When AuNiCr₂ (P4/mmm, no. 123) (ε_[110] = +1.2%, uniaxial) is calculated with PET-OMat-S (machine-learned potential), the elastic strain energy is 1.824 meV per atom and the uniaxial stress (+ tensile, − compressive) is 3.635 GPa. When FeTa₆P₂ (P6̄2m, no. 189) (applied [11̄00]–[112̄0] shear of +3.38%) is calculated with PET-OMat-S (machine-learned potential), the elastic strain energy is 5.390 meV per atom and the stress in shear is 3.294 GPa. We ran HSE on SnTe₂ (Pa3̄, no. 205) ((111)-plane biaxial strain: +3%, cell clamped out of plane) and found that its elastic strain energy is 12.68 meV per atom and its mean in-plane stress σ∥ (positive = tensile) is 1.793 GPa. We ran PET-MAD-S 1.6+D3(BJ) (machine-learned potential) on Cu4Cd2Ge2SeSTe6 (Cm) (-1.5% biaxial strain in the (001) plane) and found that its elastic strain energy is 3.329 meV per atom and its mean in-plane stress σ∥ (positive = tensile) is -1.389 GPa. When GaInP₂ (P3m1, no. 156) ((0001) in-plane biaxial strain of -1.5%) is calculated with GGA-PBEsol, the elastic strain energy is 5.379 meV per atom and the mean in-plane stress σ∥ (positive = tensile) is -2.510 GPa. When Ga2AlAs3 (I-4m2) (+2.4% biaxial strain in the (001) plane) is calculated with MS2, the elastic strain energy is 8.551 meV per atom and the mean in-plane stress σ∥ (positive = tensile) is 2.585 GPa. We ran PET-OMat-S (machine-learned potential) on LaNiSb (P63/mmc) (+3.6% biaxial strain in the (10-10) plane, other dimensions held) and found that its elastic strain energy is 30.80 meV per atom and its mean in-plane stress σ∥ (positive = tensile) is 5.290 GPa. When MgGeN₂ (R3̄m, no. 166) (ε_[11̄00] = +1%, uniaxial) is calculated with r2SCAN+D3(BJ), the elastic strain energy is 1.231 meV per atom and the uniaxial stress (+ tensile, − compressive) is 4.185 GPa. We ran OFR2 on AlInCaSe₄ (I4̄, no. 82) ((100) in-plane biaxial strain of -2%) and found that its elastic strain energy is 4.002 meV per atom and its mean in-plane stress σ∥ (positive = tensile) is -1.095 GPa. When CuCo₄Ta (F4̄3m, no. 216) ((001) in-plane biaxial strain of +4.5%) is calculated with GGA-PBEsol, the elastic strain energy is 46.72 meV per atom and the mean in-plane stress σ∥ (positive = tensile) is 13.09 GPa. We ran GGA-PBEsol on YBiO4 (I41/amd) (-2.4% biaxial strain in the (001) plane) and found that its elastic strain energy is 11.29 meV per atom and its mean in-plane stress σ∥ (positive = tensile) is -4.785 GPa. We ran MACE-MPA-0 (machine-learned potential) on CuRhCa₃ (P2₁/m, no. 11) ((100) in-plane biaxial strain of +1.6%) and found that its elastic strain energy is 1.894 meV per atom and its mean in-plane stress σ∥ (positive = tensile) is 0.714 GPa. When TiHfSr₂O₆ (I4/m, no. 87) (applied [001]–[110] shear of +1.5%) is calculated with GGA-PBEsol, the elastic strain energy is 0.484 meV per atom and the stress in shear is 1.120 GPa. We ran non-SCC DFTB (tight binding) on β-cristobalite SiO₂ (I4̄2d, no. 122) ((100) in-plane biaxial strain of -1.2%) and found that its elastic strain energy is 1.476 meV per atom and its mean in-plane stress σ∥ (positive = tensile) is -1.407 GPa. We ran MACE-MPA-0 (machine-learned potential) on rock-salt TaC (Fm3̄m, no. 225) (ε_[110] = +0.8%, uniaxial) and found that its elastic strain energy is 1.113 meV per atom and its uniaxial stress (+ tensile, − compressive) is 3.988 GPa. We ran GGA-PBEsol on CaY2ZrO6 (R3) (+6.75% shear strain between [0001] and [11-20]) and found that its elastic strain energy is 12.26 meV per atom and its stress in shear is 4.195 GPa. We ran SevenNet-l3i5 (machine-learned potential) on Al₄Co₂RhRu (I4/mmm, no. 139) ((001) in-plane biaxial strain of +1.5%) and found that its elastic strain energy is 4.813 meV per atom and its mean in-plane stress σ∥ (positive = tensile) is 3.996 GPa. When YbPt5 (P6/mmm) (+2.4% uniaxial strain along [0001], other dimensions held) is calculated with MACE-MPA-0 (machine-learned potential), the elastic strain energy is 10.62 meV per atom and the uniaxial stress (+ tensile, − compressive) is 7.401 GPa. We ran MACE-MPA-0 (machine-learned potential) on CrLa₂MgO₆ (R3̄, no. 148) ((0001)-plane biaxial strain: +1.6%, cell clamped out of plane) and found that its elastic strain energy is 7.196 meV per atom and its mean in-plane stress σ∥ (positive = tensile) is 5.734 GPa. When NiRh₂Cs₂S₄ (Cmme, no. 67) ((001) in-plane biaxial strain of -2.4%) is calculated with GGA-PBEsol, the elastic strain energy is 5.629 meV per atom and the mean in-plane stress σ∥ (positive = tensile) is -1.617 GPa. We ran PET-MAD-S 1.6 (machine-learned potential) on Sn₄Ti₆Zr (R3̄m, no. 166) ((0001)-plane biaxial strain: +2%, cell clamped out of plane) and found that its elastic strain energy is 11.66 meV per atom and its mean in-plane stress σ∥ (positive = tensile) is 4.617 GPa. We ran PET-MAD-S 1.6 (machine-learned potential) on InAlGa₆SrBa (Imm2, no. 44) ((010) in-plane biaxial strain of -1%) and found that its elastic strain energy is 1.473 meV per atom and its mean in-plane stress σ∥ (positive = tensile) is -1.042 GPa. We ran PET-OMAD-S (machine-learned potential) on Mo₃W₂V₂ (C2/m, no. 12) ((001) in-plane biaxial strain of -2.25%) and found that its elastic strain energy is 19.08 meV per atom and its mean in-plane stress σ∥ (positive = tensile) is -9.403 GPa. We ran PET-OMAD-S (machine-learned potential) on α-WO₃ (P4/ncc, no. 130) ([001] axis strained by +1.5%, remaining dimensions unchanged) and found that its elastic strain energy is 1.535 meV per atom and its uniaxial stress (+ tensile, − compressive) is 2.303 GPa. We ran PET-OMat-S (machine-learned potential) on Cr₂B₃ (Cmcm, no. 63) (applied [100]–[001] shear of +1.2%) and found that its elastic strain energy is 0.713 meV per atom and its stress in shear is 2.419 GPa. We ran vdW-DF3-opt1 on Bi2Se (P-3m1) (+1.5% shear strain between [11-20] and [1-100]) (remark: doubtful: the k-mesh, or the interpolation on it, may be too coarse) and found that its elastic strain energy is 0.618 meV per atom and its stress in shear is 0.388 GPa. When Ti₂P₂O₉ (P2₁/c, no. 14) (ε_[010] = -1.6%, uniaxial) is calculated with MACE-MPA-0 (machine-learned potential), the elastic strain energy is 0.849 meV per atom and the uniaxial stress (+ tensile, − compressive) is -1.048 GPa. When pre-perovskite TiPbO₃ (ε_[001] = -3.6%, uniaxial) is calculated with GGA-PBEsol, the elastic strain energy is 9.305 meV per atom and the uniaxial stress (+ tensile, − compressive) is -5.404 GPa. When Rh₃Mn₂Sb (P3̄m1, no. 164) ((0001) in-plane biaxial strain of +3%) is calculated with GGA-PBEsol (remark: doubtful), the elastic strain energy is 27.41 meV per atom. When K2In2S3Te (C2) (+2% biaxial strain in the (010) plane, other dimensions held) is calculated with r²SCAN, the elastic strain energy is 3.993 meV per atom and the mean in-plane stress σ∥ (positive = tensile) is 1.018 GPa. When C₇H₇ClO₄ (P1̄, no. 2) ((010) in-plane biaxial strain of +4.5%) is calculated with rVV10, the elastic strain energy is 2.161 meV per atom and the mean in-plane stress σ∥ (positive = tensile) is 0.667 GPa. We ran PBEsol+U on rutile VO2 (P42/mnm) (+1.5% shear strain between [001] and [100]) and found that its elastic strain energy is 0.578 meV per atom.